DFT results

- intermetallic ScAu2Zn in P4/mmm, No. 123: MACE-MPA-0 (machine-learned potential) formation energy -0.57 eV per atom
- lithium gold titanium sulfide Li2Au2TiS4 in I-42m, No. 121: r2SCAN+D3(BJ) formation energy -1.01 eV per atom
- ScY2LuO6 in P3m1: MACE-MPA-0 (machine-learned potential) formation energy -3.64 eV per atom
- ZrAgZn2 in Fm-3m: rSCAN formation energy -0.18 eV per atom